First-principles data

ReSc [P4/nmm]
functional: DFT-PBE
E_form: -0.1 eV atom⁻¹

PdMg3 [P6_3cm]
functional: DFT-r2SCAN
E_form: -0.4 eV atom⁻¹